* HfAl₂F₈ (#12), biaxial ε_∥ = -2%, (010) plane: DFT-r2SCAN (remark: doubtful) mean electron effective mass 6.29 m_e
* ordered Cs₀.₂₅Rb₀.₂₅K₀.₅SrBi (#107), biaxial ε_∥ = -0.8%, (001) plane: DFT-PBEsol mean electron effective mass 0.16 m_e
* 3R-Lu₂CCl₂, at a pressure of 2 GPa: r²SCAN+D4 mean electron effective mass 0.50 m_e
* WO₃ (#113), -0.8% [001] uniaxial strain: DFT-HSE06 (remark: doubtful) mean electron effective mass 0.39 m_e; vs experimental value: unstrained WO3 (P21/c): electron mass 0.9 m_e (298 K, approximate value)
* F (R-3m), at 2 GPa: r²SCAN+D3(BJ) (remark: doubtful: two programs disagree under rVV10) mean electron effective mass 1.41 m_e
* Li₂LaSbTe₃S (#6): r²SCAN+D3(BJ)+SOC (remark: doubtful) mean electron effective mass 0.44 m_e
* C₃H₆N₁₀O₃ (#1), at a pressure of 8 GPa: HSE06+D3(BJ) (remark: doubtful) mean electron effective mass 4.12 m_e
* CH3Cl (P21/c): rev-vdW-DF2 (remark: doubtful: the cells may differ in a second way, such as a distortion that only some of them made, so their differences needn't come from the stated change) mean electron effective mass 1.66 m_e
* CsSbTe₂ (#160), +2.4% [0001]/[112̄0] shear strain: DFT-HSE06 mean electron effective mass 0.16 m_e
* C₂HCl₅ (#62), at a pressure of 1 GPa: rVV10 mean electron effective mass 2.26 m_e
* K4AuCuAsP (Cm), at 3 GPa: N12 mean electron effective mass 0.34 m_e
* CsCaSbCl₆ (#149): MS2 mean electron effective mass 1.40 m_e
* TeCl₄ (#141): PBEsol+D3(BJ) mean electron effective mass 1.58 m_e
* AuAlTe2 (I-42d): DFT-HSE06 mean electron effective mass 0.09 m_e
* Cs₂K₄I₅Br (#38), +5.4% [001]/[010] shear strain: DFT-HSE06 mean electron effective mass 0.37 m_e
* Ca₂AuO₂Cl (#166), biaxial ε_∥ = +2%, (0001) plane: DFT-HSE06 mean electron effective mass 0.54 m_e
* NaSrRhF₆ (#149), biaxial ε_∥ = +0.8%, (0001) plane: TASK (remark: doubtful) mean electron effective mass 6.40 m_e
* C₁₀H₁₀Cl₂CdN₆O₂ (#2): vdW-DF2 (remark: doubtful) mean electron effective mass 4.46 m_e
* CS₂ (#136): HSE06+D3 mean electron effective mass 1.54 m_e
* NaBaHgBi (#216), biaxial ε_∥ = +1.5%, (111) plane: DFT-r2SCAN (remark: doubtful) mean electron effective mass 0.20 m_e
* Mg₂Hg₂Zn₃S₇ (#8): DFT-PBEsol mean electron effective mass 0.16 m_e
* LiNbO3-type ZnSnO3 (R3c), +1.5% biaxial strain in the (11-20) plane: BEEF-vdW mean electron effective mass 0.16 m_e
* Cs₂Au₂HfSe₄ (#21), lattice parameters set to Cs₂Ag₂HfSe₄ values: SCAN mean electron effective mass 0.26 m_e
* Ba₄Zr₃O₁₀ (#139): DFT-PBEsol mean electron effective mass 0.51 m_e